Simulation summary

Q: What does harmonic transition-state theory on rev-vdW-DF2 give for N₂O(ads) → NO(ads) + N(ads) on Ru(0001) with 0.6 nm⁻² of preadsorbed para-cymene (1.59 nm² cell, cymene: p-cymene) (remark: this method missed its lab check on clean surfaces' barriers; any barrier to entering the layer is left out)?
A: The log10(s_r) at 300 °C, with s_r the reactive sticking coefficient without blocking by the layer is 0.0.

Q: What does harmonic transition-state theory on r²SCAN+rVV10//rev-vdW-DF2 give for HCOOH* → HCOO* + H* on Mo(321) already carrying 5.4 × 10¹⁴ I adatoms/cm² (surface cell area 1.11 nm²) (remark: the same calculation in rev-vdW-DF2 missed its lab check on clean surfaces' barriers; any barrier to entering the layer is left out)?
A: The log10(s_r) at 300 °C, with s_r the reactive sticking coefficient without blocking by the layer is -0.3.